DFT results

Be3La2As4 [P-6m2] by PET-MAD-S 1.6 (machine-learned potential) => G_H 28.48 GPa, E_Hill 74.30 GPa, elastic stiffness c11 119.1 GPa, elastic stiffness c12 50.39 GPa, elastic stiffness c13 27.46 GPa, elastic stiffness c33 122.2 GPa
β-HgS [F-43m, cubic] by PBEsol (remark: doubtful) => G_H 13.78 GPa, E_Hill 38.41 GPa, elastic stiffness c11 68.61 GPa, elastic stiffness c12 56.06 GPa, elastic stiffness c44 23.16 GPa, Poisson's ratio (Voigt–Reuss–Hill average) 0.394; vs lab value: C11 81.3 GPa (β, 300 K), C12 62.2 GPa (cubic), C44 26.4 GPa (cubic)
HfZr2N3 [C2/m] by PET-MAD-S 1.6 (machine-learned potential) => G_H 132.1 GPa, E_Hill 328.2 GPa, Poisson's ratio (Voigt–Reuss–Hill average) 0.242, polycrystalline longitudinal sound velocity 6.462 km/s, transverse acoustic velocity v_T in polycrystalline form 3.769 km/s, elastic-constant Debye temperature T_D 543.8 K
In₃GaN₄ [P-43m, cubic] by GFN1-xTB (tight binding) => G_H 35.77 GPa, E_Hill 93.48 GPa, E_mix (ref. InN and GaN, both F-43m) -39.74 meV atom⁻¹, Poisson's ratio (Voigt–Reuss–Hill average) 0.307, empirically estimated Vickers hardness 5.401 GPa, polycrystalline longitudinal sound velocity 4.594 km/s
Cu₂InAlO₄ [R-3m, rhombohedral] by PBEsol => G_H 48.64 GPa, E_Hill 131.8 GPa, elastic stiffness c11 199.3 GPa, elastic stiffness c12 86.36 GPa, elastic stiffness c13 111.4 GPa
Sc₅Al₂N₇ [C2/m, monoclinic] by MACE-MPA-0 (machine-learned potential) => G_H 145.1 GPa, E_Hill 356.4 GPa, Poisson's ratio (Voigt–Reuss–Hill average) 0.228
Cu3NiAl4 [Im-3m] by MACE-MPA-0 (machine-learned potential) => G_H 35.06 GPa, E_Hill 96.96 GPa, highest phonon frequency at q = 0 for the cell used in the calculation 319.8 1/cm, E_mix (ref. NiAl and CuAl, both Pm-3m) -14.89 meV atom⁻¹
KRb₃NiHgO₄ [Amm2, orthorhombic] by PBE => G_H 12.13 GPa, E_Hill 31.20 GPa, highest phonon frequency at q = 0 for the cell used in the calculation 807.3 1/cm, maximum spin magnetic moment on a single atom 1.178 μ_B, E_mix (ref. KRb₃Ni₂O₄ and KRb₃Hg₂O₄, both Amm2) -2.863 meV atom⁻¹
Ge9Si [R3m] by GFN1-xTB (tight binding) => G_H 34.55 GPa, E_Hill 88.87 GPa, elastic stiffness c11 119.6 GPa, elastic stiffness c12 46.64 GPa, elastic stiffness c13 41.73 GPa
Ti₃Ta₂NbC₆ [P2/m, monoclinic] by PET-OMAD-S (machine-learned potential) => G_H 161.5 GPa, E_Hill 401.4 GPa, highest phonon frequency at q = 0 for the cell used in the calculation 719.5 1/cm, E_mix (ref. TiTaC₂ and TiNbC₂, both P2/m) -1.833 meV atom⁻¹, Poisson's ratio (Voigt–Reuss–Hill average) 0.243, polycrystalline longitudinal sound velocity 7.315 km/s
CoPd₂Ni [Pmm2, orthorhombic] by MACE-MPA-0 (machine-learned potential) => G_H 68.44 GPa, E_Hill 182.4 GPa, Poisson's ratio (Voigt–Reuss–Hill average) 0.333, polycrystalline longitudinal sound velocity 5.164 km/s, transverse acoustic velocity v_T in polycrystalline form 2.586 km/s, elastic-constant Debye temperature T_D 363.6 K
TaNb₃P₄ [C2, monoclinic] by PET-OMat-S (machine-learned potential) => G_H 110.2 GPa, E_Hill 276.8 GPa, highest phonon frequency at q = 0 for the cell used in the calculation 390.1 1/cm, E_mix (ref. NbP and TaP, both I41md) 0.084 meV atom⁻¹, Poisson's ratio (Voigt–Reuss–Hill average) 0.256, polycrystalline longitudinal sound velocity 6.680 km/s